Computed values

| crystal | case | functional | remark | C_Q(¹⁷O) [MHz] |
|---|---|---|---|---|
| amorphous InGaZnO4 (cooled at 270 K/ps) | O atom (bonded to 2 In and 2 Zn; 3.53 Å from the defect) at interstitial H (charge -1; as a hydroxyl; nearest metals In at 2.5 Å, In at 2.5 Å, In at 2.8 Å, Zn at 2.8 Å and In at 3.0 Å) | HSE06 on r2SCAN geometries | such values missed their lab check; a learned potential made the glass; metals trap two of the electrons, and in HSE06 such forms are almost never as stable as charge +1 | 1.64 |